h-GaTe, Pt replacing Te, 1 out of 16 by vdW-DF3-opt1 (remark: doubtful: it includes the strain energy of another functional's geometry) => substitution energy 1.3 eV